Simulation summary

Cs$_2$TlMnCl$_6$ (Fm$\bar{3}$m, cubic); HSE06; density of states within about 0.2 eV of the Fermi level: 0.139 states/eV per atom; spin polarisation near the Fermi level: 99.97 %; largest spin moment on one atom: 4.253 μB
Hf$_5$RhSb$_2$(101) (I4/mcm, tetragonal), film 12.2 angstroms in thickness; r2SCAN; surface energy: 1.58 J/m2
inverse trirutile Cr$_2$WO$_6$; AM05 (remark: not the ground state); density of states within about 0.4 eV of the Fermi level: 0.212 states/eV per atom; spin polarisation near the Fermi level: 88.83 %; largest spin moment on one atom: 2.680 μB; vs experiment: ordered moment = 2.14 μB (for Cr, 4.2 K)
FeIrRhPd (P4mm, tetragonal), neutral iron vacancy defect ($\mathrm{Vac_{Fe}}$), 32 atoms per supercell, pure elements as reference; MACE-MPA-0 (machine-learned potential); formation energy: 1.66 eV
CaPS3, neutral S-on-P antisite in a sheet, 40-atom cell; LDA (remark: doubtful); electron affinity: 5.22 eV
Au8Cu (I4/mmm), (001) surface, 7.9 Å film; PBEsol; surface energy: 1.28 J/m2
TiNb$_7$(100) (I4/mmm, tetragonal), film 11.5 angstroms in thickness; PBEsol; density of states within about 0.2 eV of the Fermi level: 1.497 states/eV per atom
Mg2ScPd2 (P-3m1), Zn substituting for Mg, 1 in 12; TM (remark: doubtful: it includes the strain energy of another functional's geometry); substitution energy: 0.19 eV
Co3Pt2Ni4, (100) film, about 11 Å thick (on the ordered crystal's own axes); PBEsol; density of states within about 0.2 eV of the Fermi level: 1.254 states/eV per atom; spin polarisation near the Fermi level: -68.91 %; largest spin moment on one atom: 2.013 μB
TaNbMoMn(110) (P4mm, tetragonal), film 6.6 angstroms in thickness; r2SCAN (remark: doubtful: the cells may be in different spin or electronic states, so their differences needn't come from the stated change); density of states within about 0.2 eV of the Fermi level: 0.810 states/eV per atom
BaNbRhAs2 (I-4m2), (100) surface, 6.1 Å film; r2SCAN+SOC (remark: doubtful: it includes the strain energy of another functional's geometry); surface energy: 1.30 J/m2
Ca$_8$Rh(111) (Fm$\bar{3}$m, cubic), film 19.1 angstroms in thickness; r2SCAN+SOC; work function: 2.86 eV
V7Co6, (10-11) film, about 8 Å thick, with Rh for the outermost Co; PBEsol (remark: doubtful: the cells may differ in a second way, such as a distortion that only some of them made, so their differences needn't come from the stated change); density of states within about 0.2 eV of the Fermi level: 1.364 states/eV per atom; spin polarisation near the Fermi level: -4.56 %; largest spin moment on one atom: 1.122 μB
Sc$_5$Ga$_2$Sn (Fmmm, orthorhombic), lead-on-tin substitution ($\mathrm{Pb_{Sn}}$), on 1 of 4 sublattice sites; r2SCAN; substitution energy: 0.36 eV
W2O3I4 (P-1), Se substituting for I (site 3 of 3), 1 in 16; rVV10 (remark: doubtful: the cell isn't fully relaxed); net spin moment of the cell: 0.945 μB; largest spin moment on one atom: 0.376 μB
Pb$_4$SnSTe$_4$ (C2/m, monoclinic), neutral tellurium vacancy defect ($\mathrm{Vac_{Te}}$) (next to 3 Pb and 3 Sn), 30 atoms per supercell, pure elements as reference; PET-OMat-S (machine-learned potential); formation energy: 1.88 eV